| Compound | Symmetry | System | Theory | Calculated band gap [eV] | experiment |
|---|---|---|---|---|---|
| 2H-TaSe2 | P63/mmc | +2.4% uniaxial strain along [1-100] | HSE06+D3(BJ) | 0.00 | unstrained TaSe2 (2H, P63/mmc): band gap = 0 eV (a metal, no gap) |
| ordered Sn$_{0.375}$Ge$_{0.625}$Se | Cm, no. 8 | Cm configuration, 75% heteroatomic pairs | LDA | 0.73 | - |